Simulation summary

compound; space group; functional; result
Rb3BS3; #14; HSE06; "calculated direct gap Eg^dir 3.67 eV; bandgap calculated with spin–orbit coupling (SOC) 3.67 eV"
Zn2BeO3; #36; HSE06; calculated direct gap Eg^dir 3.98 eV